tausonite (strontium titanium oxide), Ag in an interstitial position (Ag_i) | hybrid DFT (HSE06) | nearest-neighbour Ag–O distance, charge state +3 1.96 Å | nearest-neighbour Ag–O distance, charge state +2 2.08 Å | nearest-neighbour Ag–O distance, charge state +1 2.18 Å
baddeleyite-type hafnium dioxide, Ag incorporated on the Hf sublattice (AgHf) | DFT (r2SCAN) | nearest-neighbour Ag–O distance, charge state +1 1.98 Å | off-center displacement of Ag (charge state +1) 0.63 Å
B-niobia, Ag incorporated on the Nb sublattice (AgNb) | hybrid DFT (HSE06) | nearest-neighbour Ag–O distance, charge state +6 2.03 Å | off-center displacement of Ag (charge state +6) 0.09 Å | nearest-neighbour Ag–O distance, charge state +5 2.04 Å | off-center displacement of Ag (charge state +5) 0.14 Å | nearest-neighbour Ag–O distance, charge state +1 1.95 Å | off-center displacement of Ag (charge state +1) 0.42 Å